[r²SCAN with independent particles and HSEsol's gap, where absorption reaches 1 per μm] AuSi2P3 [Cmc2_1], gap: own, wavelength: 1310, thickness: 500 (remark: by direct transitions alone, 0.33 eV above the indirect gap): threshold energy hν for an absorption coefficient of 1 per micron = 1.73 eV
[r²SCAN+D4 with independent particles and HSE06's gap, where absorption reaches 1 per μm] Ge6S7 [Cmcm] (remark: by direct transitions alone, 0.09 eV above the indirect gap): threshold energy hν for an absorption coefficient of 1 per micron = 1.59 eV
[r²SCAN with independent particles and HSE06's gap, where absorption reaches 1 per μm] YTlSiO4 [Pnma]: threshold energy hν for an absorption coefficient of 1 per micron = 3.99 eV
[r²SCAN with independent particles and HSE06's gap, where absorption reaches 1 per μm] TiAlLa3Te7 [P6_3]: threshold energy hν for an absorption coefficient of 1 per micron = 1.31 eV